DFT results

Calculations on NbSe (P63/mmc) (on the lattice of NbS) with PET-OMAD-S (machine-learned potential) yield an arithmetic mean of the Voigt and Reuss shear moduli of 114.2 GPa, a VRH Young's modulus of 301.1 GPa, a single-crystal elastic constant C11 of 315.1 GPa, a single-crystal elastic constant C12 of 207.8 GPa, a single-crystal elastic constant C13 of 276.5 GPa and a single-crystal elastic constant C33 of 480.3 GPa.